DFT results

| formula | space group | functional | result |
|---|---|---|---|
| Hg(HF)2(AsF6)2 | P-1 | r²SCAN+rVV10 | mean Hg Bader volume 16.7 Å^3; mean As Bader volume 5.1 Å^3; mean H Bader volume 1.0 Å^3; mean F Bader volume 13.9 Å^3 |
| CuHgPO4 | No. 12 | r²SCAN | mean Cu Bader volume 10.6 Å^3; mean Hg Bader volume 24.9 Å^3; mean P Bader volume 2.9 Å^3; mean O Bader volume 14.5 Å^3 |
| Y3Zn4In2 | No. 12 | r²SCAN | mean Y Bader volume 17.1 Å^3; mean Zn Bader volume 21.7 Å^3; mean In Bader volume 28.7 Å^3 |
| C10H10Br2Cu2N2 | No. 2 | r²SCAN+rVV10 | mean N Bader volume 12.3 Å^3; mean H Bader volume 6.0 Å^3; mean Cu Bader volume 14.0 Å^3; mean C Bader volume 9.5 Å^3; mean Br Bader volume 33.9 Å^3 |